Computed values

Si5As2P2H8 [C2] by r2SCAN meta-GGA => energy of formation 0.0 eV per atom
C15 NbCr2 [Fd-3m] by r2SCAN meta-GGA => net moment 0.0 μB per atom
LaCoAs₂ [P4/nmm, #129], no spin by r2SCAN meta-GGA => density 7.24 g/cm³, cohesive energy 4.49 eV/atom, states at Fermi level 0.736 per eV per atom
manganic fluoride [Imma, #74] by r2SCAN+U => largest atomic moment 3.47 μB, magnetisation 0.84 T, size of the spin polarisation at Fermi level 100 %, lead of parallel spins over the best other order 117 meV per magnetic atom [measured: MnF3 (monoclinic, C2/c): ordered moment = 4 μB (for Mn, 4.2 K)]
LaAlGe [I41md] by DFT (PBEsol) => net moment 0.0 μB per atom
Eu₃Bi₂S₆ [C2/m, #12] by r2SCAN+U, with Eu²⁺ and U = 5 eV => position of the lowest empty 4f level by r2SCAN+U 10.7 eV, position of the highest filled 4f level by r2SCAN+U 0.6 eV
KLi4Br5 [I-4] by r2SCAN meta-GGA => net moment 0.0 μB per atom
Pb₇Hg₃S₁₀ [R3m, #160] by r2SCAN+rVV10 => density 7.43 g/cm³, energy above competing phases 38 meV/atom, cohesive energy 3.24 eV/atom
KSbO3 [Fd-3m] by derived from G0W0@HSE06 => widening of HSE06's gap by G0W0 1.24 eV
NiAs-type PtSn by r2SCAN meta-GGA => bulk modulus 146 GPa
Cs₁₅Fe₂O₃ [P321, #150] by r2SCAN meta-GGA => volume 95 Å³ per atom
Nb₃Au₂ [I4/mmm, #139] by DFT (PBE) => energy of formation -0.2 eV per atom
RaPbSe₂ [R3̄m, #166] by r2SCANh => theoretical band gap 2.3 eV
Zr₂TeBr₆ [C2/m, #12] by r2SCAN meta-GGA => energy of formation -1.5 eV per atom
NbIrAl [P6̄2m, #189] by r2SCAN meta-GGA => energy of formation -0.7 eV per atom
FePt₂Ag [P4/mmm, #123] by r2SCAN meta-GGA => energy of formation -0.1 eV per atom
MnOs₂O₆ [R3, #146] by r2SCAN+U => magnetisation 0.56 T, lead of parallel spins over the best other order 66 meV per magnetic atom
LiFe3O6 [R3] by r2SCAN meta-GGA => largest atomic moment 3.63 μB, magnetisation 0.00 T, lead of parallel spins over the best other order -191 meV per magnetic atom
Sr₂GaUO₆ [P2₁/c, #14] by r2SCAN meta-GGA => largest atomic moment 0.87 μB, magnetisation 0.00 T, lead of parallel spins over the best other order -1 meV per magnetic atom
Fe₂ScVO₆ [R3, #146] by r2SCAN+U => energy of formation -2.4 eV per atom
BaPdP₂ [Cmcm, #63] by DFT (PBEsol) => volume 28 Å³ per atom
CuCo₃S₄ [I4̄2m, #121] by r2SCAN meta-GGA => largest atomic moment 2.15 μB, size of the spin polarisation at Fermi level 82 %, lead of parallel spins over the best other order -100 meV per magnetic atom
RbBe₃H₇ [P1, #1] by r2SCAN+rVV10, from the elastic constants => longitudinal sound speed of a polycrystal 5.08 km/s, shear sound speed of a polycrystal 3.04 km/s, Debye temperature from the elastic constants 449 K
Ca2FeO4 [P21/c], double counting: following, kelvin: 600 by PBEsol+DMFT at 600 K, paramagnetic => gap of the paramagnet by DMFT 1.6 eV, paramagnet's largest lasting local moment along one axis by DMFT 3.9 μB, largest instantaneous local moment along one axis by DMFT 4.00 μB